Pd₃H₄ (palladium hydride) (P-43m, cubic); r²SCAN; total magnetic moment per atom: 0.00 μ_B/atom
Cu₃InI₆ (copper indium iodide) (P-31m, trigonal); r2SCAN+rVV10; total magnetic moment per atom: 0.00 μ_B/atom
Ni₂PtO₄ (nickel platinum oxide) (Cmmm, orthorhombic); PBE+U; total magnetic moment per atom: 0.00 μ_B/atom
Ti₇F₂₇ (titanium fluoride) (P1, triclinic); r2SCAN+U (remark: the magnetic order is undecided); total magnetic moment per atom: 0.03 μ_B/atom
TlNb2CTe2 (P-3m1); r²SCAN; total magnetic moment per atom: 0.00 μ_B/atom
MnHg₈O (manganese mercury oxide) (C2/m, monoclinic); r²SCAN; total magnetic moment per atom: 0.00 μ_B/atom
Ti₂Nb₂As₃ (titanium niobium arsenide) (I2₁3, cubic); GGA-PBEsol; total magnetic moment per atom: 0.00 μ_B/atom
Y₂LuO₄Br (R-3m, rhombohedral); HSE06; total magnetic moment per atom: 0.00 μ_B/atom
Mg₂ScO₅B (P2/m, monoclinic); GGA-PBE; total magnetic moment per atom: 0.00 μ_B/atom
Ba₂NdBiO₆ (barium neodymium bismuth oxide) (P2₁/c, monoclinic); r²SCAN (remark: 4f moments left out); total magnetic moment per atom: 0.00 μ_B/atom
YCu2C2 (I4/mmm); r²SCAN; total magnetic moment per atom: 0.00 μ_B/atom
Cs2AgFeCl6 (Fm-3m); r2SCAN+U+rVV10; total magnetic moment per atom: 0.00 μ_B/atom
La₂CoTiO₆ (lanthanum cobalt titanium oxide) (C2/m, monoclinic); r2SCAN+U; total magnetic moment per atom: 0.00 μ_B/atom
intermetallic Ca₄Ag₄Cd (I4/mmm, tetragonal); GGA-PBEsol; total magnetic moment per atom: 0.00 μ_B/atom
intermetallic TiCrBe₂ (P4/mmm, tetragonal); r²SCAN; total magnetic moment per atom: 0.36 μ_B/atom
ThP2O7 (R-3m); r²SCAN; total magnetic moment per atom: 0.00 μ_B/atom
Mn₅Na₃Si₈O₂₄ (C2/m, monoclinic); r2SCAN+U+rVV10; total magnetic moment per atom: 0.55 μ_B/atom
intermetallic LiTi₂IrSn₂ (I-42d, tetragonal); r²SCAN; total magnetic moment per atom: 0.00 μ_B/atom
intermetallic GdPdSn (Pnma, orthorhombic); GGA-PBE; total magnetic moment per atom: 0.00 μ_B/atom
TcF4 (Cmce); r²SCAN; total magnetic moment per atom: 0.00 μ_B/atom
cobalt metaborate (Imm2, orthorhombic); r²SCAN; total magnetic moment per atom: 0.00 μ_B/atom
YLuSeF₄ (R3m, rhombohedral); r²SCAN; total magnetic moment per atom: 0.00 μ_B/atom
Cs₂CaYI₆ (cesium calcium yttrium iodide) (P-6m2, hexagonal); r²SCAN; total magnetic moment per atom: 0.00 μ_B/atom
Zr₄AlAs (zirconium aluminum arsenide) (I422, tetragonal); r²SCAN; total magnetic moment per atom: 0.00 μ_B/atom
Ca4Bi2As (I4/mcm); GGA-PBE; total magnetic moment per atom: 0.00 μ_B/atom
Li₃SrReN₃ (lithium strontium rhenium nitride) (R-3, rhombohedral); r²SCAN; total magnetic moment per atom: 0.00 μ_B/atom
FeSbSe₃ (R3m, rhombohedral); r2SCAN+rVV10; total magnetic moment per atom: 0.00 μ_B/atom
As₂Cl₃F₃ (P1, triclinic); r2SCAN+rVV10; total magnetic moment per atom: 0.00 μ_B/atom
TiRuO₄ (titanium ruthenium oxide) (Pbcn, orthorhombic); r2SCAN+U; total magnetic moment per atom: 0.00 μ_B/atom
Rb2BiTaO6 (Fm-3m); r²SCAN; total magnetic moment per atom: 0.00 μ_B/atom
Cs2Co2O5 (Cccm); r2SCAN+U; total magnetic moment per atom: 0.00 μ_B/atom
cesium beryllium phosphate (Pnma, orthorhombic); r²SCAN; total magnetic moment per atom: 0.00 μ_B/atom